{"formula": "Mo3 W1", "sg": "P2/m", "case": "+1.5% isotropic strain within the (001) plane", "xc": "DFT (PBEsol)", "mean density of states in a window of roughly ±0.2 eV centred on E_F [states/eV per atom]": 0.578, "E_strained − E_unstrained [meV per atom]": 9.658, "mean in-plane stress (negative in compression) [GPa]": 6.844}
{"formula": "B4 Cr3 Ga1", "sg": "Pmmm", "xc": "DFT (PBEsol)", "mean density of states in a window of roughly ±0.2 eV centred on E_F [states/eV per atom]": 0.561}
{"formula": "Co1 Se1", "sg": "P63/mmc", "xc": "WC", "mean density of states in a window of roughly ±0.2 eV centred on E_F [states/eV per atom]": 0.916, "average Fermi velocity [10⁵ m/s]": 3.233}
{"formula": "AlCu", "sg": "Pm-3m", "xc": "DFT (PBE)", "mean density of states in a window of roughly ±0.2 eV centred on E_F [states/eV per atom]": 0.343, "average Fermi velocity [10⁵ m/s]": 8.977, "total energy with respect to the C2/m structure [meV per atom]": 71.24}